compound	symmetry	system	method	remark	result
a-InGaZnO (In:Ga:Zn = 3:1:2)	-	O atom (bonded to 3 In at 2.07 to 2.15 Å), defect-free, quenched sample 5	LAK on r2SCAN geometries	such values missed their lab check; a learned potential made the glass	¹⁷O NMR quadrupolar coupling parameter C_Q 4.60 MHz
anatase (titanium dioxide)	-	vanadium-on-titanium substitution, in its lowest form at each charge	DFT (r2SCAN)	not checked against measurements	(+1/0) level relative to the valence band maximum 1.84 eV; pressure coefficient of the (+1/0) transition level relative to the valence band maximum 4 meV/GPa; shift per unit pressure of the (+1/0) trap depth measured from the conduction band edge, E<sub>C</sub> − E<sub>T</sub> -8 meV/GPa
extra Sn atom in amorphous SiOₓ with x = 1.5	-	Fermi level at mid-gap	DFT (r2SCAN)	not checked against measurements; the glass is a bond-switching model; no lower charge was tried	stable charge state q 0.00 e
Si2N2O	Cmc21	B on Si's site next to N on O's site, charge +2, atom: Si with 3 N at 1.65 Å, 2.1 Å from the defect	DFT (r2SCAN)	the ground state's spin is unsure; the vacancy's electrons may be shared out unevenly	ground-state q<sub>Bader</sub>(Si) 2.95 e; defect-induced change in the Bader charge on silicon -0.18 e
added fluorine atom in amorphous MoN	-	in one cell, at the highest saddle of the easiest endless path, with nearby atoms Mo 2.11, Mo 2.17, Mo 2.23, N 2.25 Å away, without zero-point energy	DFT (r2SCAN)	not checked against measurements; for H in metallic glasses such barriers are mostly above the measured ones; a learned potential made the glass	E<sub>a</sub> for permeation from F<sub>2</sub>(g) per atom -0.84 eV; activation barrier for diffusion 2.66 eV
cyclo[C(CHCH<sub>3</sub>)CHCHCHCHCH]* → cyclo[C(CHCH<sub>2</sub>)CHCHCHCHCH]* + H* on Ru(10-11)	-	-	RPBE//rev-vdW-DF2	not checked against measurements	reaction energy with each species adsorbed separately -0.34 eV
polar orthorhombic (Pca21) HfO2 with Y on 6.25% of the cation sites, Sc on 6.25% of the cation sites and compensating vacancies on 3.12% of the O sites	-	stress-free, one quasi-random Hf28Y2Sc2O62 cell, single domain, axis 1 the long one and 3 along the polarization as counted from fluorite	DFT-PBEsol	not checked against measurements	piezoelectric stress coefficient e<sub>33</sub> -1.00 C/m2; piezoelectric stress coefficient e<sub>31</sub> -0.88 C/m2; piezoelectric stress coefficient e<sub>32</sub> -1.16 C/m2; piezoelectric stress coefficient e<sub>15</sub> -0.04 C/m2; piezoelectric stress coefficient e<sub>24</sub> 0.62 C/m2
perovskite modification of CaZrO<sub>3</sub>	-	(111) film at 0% biaxial strain, space group P21/c, pseudocubic axes a ≤ b ≤ c	DFT-PBEsol	the same calculation in r2SCAN+rVV10 missed its lab check; r2SCAN+rVV10 missed a lab check of how strain shifts anatase's soft mode	soft phonon frequency for polarization along a 77 1/cm; soft-mode frequency along the b axis 168 1/cm; soft-mode frequency (E ∥ c) 168 1/cm; fraction of the a-axis ionic permittivity due to the soft mode 0.68; proportion of the ionic dielectric response along b arising from the soft phonon 0.16; fractional soft-mode contribution to ε<sub>ion</sub> along c 0.16